{"formula": "scheelite calcium chromate", "xc": "hybrid DFT (HSE06)", "computed least direct gap [eV]": 3.65}
{"formula": "ZrO(C4O4)", "sg": "P4/m, #83", "xc": "DFT (r2SCAN)", "computed band gap [eV]": 2.71}
{"formula": "PdPtGe2Se2", "sg": "P21, #4", "xc": "r2SCAN+rVV10", "energy above competing phases [meV/atom]": 26, "cohesive energy [eV/atom]": 4.53}
{"formula": "Sn(SO4)Br2", "sg": "P-1, #2", "xc": "r2SCAN+rVV10", "computed band gap [eV]": 2.21}